DFT results

| formula | system | functional | remark | result |
|---|---|---|---|---|
| low-density a-InGaZnO4 (ρ = 4.75 g/cm³) | O atom (bonded to 1 In and 2 Ga; 3.22 Å from the defect) at an O vacancy (charge +2; the missing O was bonded to 2 In and 1 Ga; nearest metals In at 1.9 Å, In at 2.5 Å, Ga at 2.7 Å, Ga at 3.4 Å and In at 3.8 Å) | LAK on r²SCAN geometries | such values missed their lab check; a learned potential made the glass | ¹⁷O quadrupolar coupling constant C_Q 4.99 MHz |
| amorphous-phase In2O3 | O atom (bonded to 4 In at 2.14 to 2.24 Å), melt-quench model no. 3, without defects | HSE06 on r²SCAN geometries | such values missed their lab check; a learned potential made the glass | ¹⁷O quadrupolar coupling constant C_Q -1.74 MHz |
| amorphous In-Ga-Zn-O (In:Ga:Zn = 2:1:1) | O atom (bonded to 1 In, 1 Ga and 2 Zn; 2.75 Å from the defect) at interstitial H (charge -1; as H on metal; nearest metals Zn at 1.6 Å, Zn at 1.7 Å, In at 2.6 Å, Ga at 2.9 Å and Zn at 3.2 Å) | HSE06 on r²SCAN geometries | such values missed their lab check; a learned potential made the glass; usually not the lowest form at this charge; includes a lasting rearrangement of the glass; the sign means little, as η is near 1 | ¹⁷O quadrupolar coupling constant C_Q -1.97 MHz |
| amorphous In-Ga-Zn-O (In:Ga:Zn = 1:3:2) | O atom (bonded to 1 In and 2 Ga; 3.82 Å from the defect) at interstitial H (charge +1; as a hydroxyl; nearest metals Ga at 2.4 Å, Ga at 2.5 Å, Ga at 2.5 Å, Ga at 2.7 Å and In at 3.2 Å) | DFT (r2SCAN) | such values missed their lab check; a learned potential made the glass | ¹⁷O quadrupolar coupling constant C_Q 5.07 MHz; asymmetry parameter of the nuclear quadrupole interaction 0.33 |
| amorphous In-Ga-Zn-O (In:Ga:Zn = 3:1:1) | O atom (of a hydroxyl; neighbours In at 2.12 Å (which has 5 O), In at 2.31 Å (6 O); H at 0.979 Å; 0.98 Å from the defect) at interstitial H (charge +1; as a hydroxyl; nearest metals In at 2.5 Å, Ga at 2.6 Å, In at 2.7 Å, In at 2.7 Å and In at 2.8 Å) | LAK on r²SCAN geometries | such values missed their lab check; a learned potential made the glass | ¹⁷O quadrupolar coupling constant C_Q -5.56 MHz; asymmetry parameter of the nuclear quadrupole interaction 0.44 |
| amorphous In-Ga-Zn-O (In:Ga:Zn = 5:1:3) | O atom (bonded to 3 In and 1 Zn; 2.64 Å from the defect) (the higher in coupling of 2 such) at an O vacancy holding one H (charge +1; as H on metal; the missing O was bonded to 3 In and 1 Ga; nearest metals Ga at 1.8 Å, In at 2.2 Å, In at 2.3 Å, In at 2.3 Å and In at 3.4 Å) | LAK on r²SCAN geometries | such values missed their lab check; a learned potential made the glass | ¹⁷O quadrupolar coupling constant C_Q 4.08 MHz |
| amorphous In-Ga-Zn-O (In:Ga:Zn = 1:1:4) | O atom (bonded to 4 Zn; 3.19 Å from the defect) at an O vacancy (charge 0; the missing O was bonded to 4 Zn; nearest metals Zn at 1.5 Å, Zn at 1.8 Å, Zn at 1.9 Å, Zn at 2.8 Å and Zn at 3.3 Å) | DFT (r2SCAN) | such values missed their lab check; a learned potential made the glass | ¹⁷O quadrupolar coupling constant C_Q 3.71 MHz; asymmetry parameter of the nuclear quadrupole interaction 0.80 |
| amorphous In-Zn oxide (In:Zn = 5:1) | O atom (bonded to 3 In; 3.11 Å from the defect) at an O vacancy holding two H (charge 0; as two H on metals; the missing O was bonded to 4 In and 1 Zn; nearest metals Zn at 1.7 Å, In at 2.4 Å, In at 2.6 Å, In at 2.7 Å and In at 2.7 Å) | HSE06 on r²SCAN geometries | such values missed their lab check; a learned potential made the glass | ¹⁷O quadrupolar coupling constant C_Q 6.14 MHz |
| amorphous InZnO_x (In/Zn = 1/3) | O atom (bonded to 4 Zn at 1.89 to 2.08 Å), melt-quench model no. 2, without defects | r²SCAN with semicore states | such values missed their lab check; a learned potential made the glass | ¹⁷O quadrupolar coupling constant C_Q -1.86 MHz |
| amorphous In-Ga-Zn oxide (In:Ga:Zn = 3:1:2) | O atom (bonded to 2 Ga and 1 Zn; 3.28 Å from the defect) at an O vacancy holding one H (charge +1; as H on metal; the missing O was bonded to 2 In and 1 Ga; nearest metals In at 2.0 Å, In at 2.4 Å, Ga at 2.4 Å, Ga at 3.2 Å and Zn at 3.5 Å) | DFT (r2SCAN) | such values missed their lab check; a learned potential made the glass | ¹⁷O quadrupolar coupling constant C_Q 5.57 MHz; asymmetry parameter of the nuclear quadrupole interaction 0.23 |
| amorphous In-Ga-Zn-O (In:Ga:Zn = 2:1:2) | O atom (bonded to 2 In, 1 Ga and 1 Zn at 1.82 to 2.40 Å), melt-quench model no. 1, without defects | r²SCAN with semicore states | such values missed their lab check; a learned potential made the glass | ¹⁷O quadrupolar coupling constant C_Q 3.35 MHz |
| amorphous InGaO_x (In/Ga = 3/1) | O atom (bonded to 2 In and 1 Ga; 3.41 Å from the defect) at an O vacancy (charge 0; the missing O was bonded to 2 In and 1 Ga; nearest metals Ga at 1.6 Å, In at 2.0 Å, In at 2.6 Å, In at 2.9 Å and In at 3.7 Å) | HSE06 on r²SCAN geometries | such values missed their lab check; a learned potential made the glass | ¹⁷O quadrupolar coupling constant C_Q 6.34 MHz |